* amorphous SiO<sub>2</sub> film surface with an areal OH density of 4.1/nm², reaction MoF6 → MoF5* + F* at a full inhibitor layer of (dimethylamino)trimethylsilane (bound by SiMe3(NMe2) + H* → SiC3H9* + C2H7N; 2.8 per nm²), less one molecule per cell,, at a gas pressure of 10 Pa, in a 1.45 nm² simulation cell: transition-state theory on r2SCAN+rVV10 (remark: not checked against measurements; an unconfirmed saddle; one patch of a glass that a learned potential made; the product can fall back, so it assumes a further step that takes 1 s; the slab has a lower form; with estimated vibrations) log10 of the site-normalized net reaction rate in s⁻¹ at 250 °C, with competing channels neglected -6.2, log10 of the site-normalized net reaction rate in s⁻¹ at 400 °C, with competing channels neglected -7.8, log10 of the site-normalized net reaction rate in s⁻¹ at 550 °C, with competing channels neglected -8.8